Computed values

formula & case & method & remark & peak electron-impact TICS [Å²] \\
\hline
gaseous SnHI & name: hydridoiodotin & binary-encounter-Bethe (BEB) theory on Hartree-Fock orbitals with an ωB97M-V threshold & this method missed its lab check & 10.6 \\